Q: What does r2SCAN+rVV10 give for Ba<sub>3</sub>Al<sub>2</sub>Bi<sub>4</sub> in C2/c, monoclinic?
A: The centre of gravity of the occupied Bi 6p states with respect to the top of the valence band is -1.91 eV.

Q: What does r2SCAN+rVV10 give for KTlBa<sub>2</sub>I<sub>6</sub> in R3, rhombohedral?
A: The centre of gravity of the occupied Ba 5p states with respect to the top of the valence band is -12.32 eV, the I 5p orbital occupancy per atom is 5.7 and the centre of gravity of the occupied I 5p states with respect to the top of the valence band is -1.10 eV.

Task: estimate the r2SCAN+rVV10 result for Ag<sub>3</sub>InTiTe<sub>4</sub> in P-43m, cubic.
Answer: centre of gravity of the occupied Ti 3d states with respect to the top of the valence band -1.64 eV, Te 5s orbital occupancy per atom 1.8, centre of gravity of the occupied Te 5s states with respect to the top of the valence band -11.08 eV, Te 5p orbital occupancy per atom 4.6 and centre of gravity of the occupied Te 5p states with respect to the top of the valence band -2.53 eV

Task: estimate the r2SCAN+rVV10 result for Na<sub>3</sub>Sr<sub>2</sub>EuBiSb<sub>2</sub> in Amm2, orthorhombic.
Answer: centre of gravity of the occupied Bi 6p states with respect to the top of the valence band -2.03 eV, Sb 5s orbital occupancy per atom 1.7, centre of gravity of the occupied Sb 5s states with respect to the top of the valence band -8.96 eV, Sb 5p orbital occupancy per atom 4.6 and centre of gravity of the occupied Sb 5p states with respect to the top of the valence band -2.07 eV